Simulation summary

CaLaRh5As2 in P4/mmm, No. 123 / DFT (r2SCAN) / quadrupole coupling size (La) 29.9 MHz / highest NQR line (La) 6.40 MHz / field gradient Vzz (As) 13.8 ×10²¹ V/m² / field gradient's asymmetry (As) 0.00 / quadrupole coupling size (As) 104 MHz / highest NQR line (As) 51.8 MHz
Ac4B4Br5 in C2/m / r2SCAN+rVV10 / band centre from the Fermi level (filled shells, Br 4p) -5.71 eV
Sn3Se2S in P-3m1, No. 164 / r2SCAN+rVV10 / bulk modulus 57 GPa
Mg4PdGa3 in Pmm2, No. 25 / DFT (r2SCAN) / interband ε2 (0.5 eV) 79 / interband ε2 (0.75 eV) 52 / interband ε2 (1 eV) 39 / interband ε2 (1.25 eV) 32 / interband ε2 (1.5 eV) 28 / interband ε2 (2 eV) 29
C8H9N3O2 in P-1, No. 2 / r2SCAN+rVV10 / mean Bader basin volume (C) 8.4 Å³ / mean Bader basin volume (H) 5.9 Å³ / mean Bader basin volume (O) 14.2 Å³ / mean Bader basin volume (N) 13.8 Å³
KAg2MnBr6 in P1 / r2SCAN+U+rVV10 / energy above hull 51 meV/atom / density 4.23 g/cm³
Cs2WBrF6 in C2/m, No. 12 / r2SCAN+U shifted to the HSE06 gap / refractive index at 589 nm (at 37° from a) 1.66 / refractive index at 589 nm (along b) 1.68 / refractive index at 589 nm (at 14° from c) 1.70
Sc2Rh5Ga in Pbam, No. 55 / DFT (r2SCAN) / permittivity at 633 nm (ε1) 5.6 / permittivity at 633 nm (ε2) 17
C10H9BrClNO2 in P21, No. 4 / r2SCAN+rVV10 / electron effective mass 4.20 electron masses
Ni5Cu2Zn4 in P-1, No. 2 / DFT (r2SCAN) / resistivity times mean free path along worst axis 10.8 ×10⁻¹⁶ Ω m²
HgNpCl3 in P-1, No. 2 / r2SCAN+rVV10 / formation energy -1.86 eV per atom
LaAuZnAs2 in P3m1, No. 156 / DFT (r2SCAN) (remark: elastically unstable) / density 8.03 g/cm³
CsRb3Br4 in Cmmm / r2SCAN+rVV10 / gap slope with pressure 165 meV/GPa / theoretical gap slope with log volume -2.50 eV / theoretical least direct gap slope with log volume -2.50 eV / hydrostatic bulk modulus 15.2 GPa
LaReCdH6 in F-43m / DFT (r2SCAN) / formation energy -0.34 eV per atom
NiAl2Br8 in C2/c, No. 15 / r2SCAN+U+rVV10 / Curie Weiss temperature -1.3 K
ordered Cs2.5Rb0.5Bi in P-6m2, No. 187 / r2SCAN+SOC / r2SCAN gap with the coupling 0.00 eV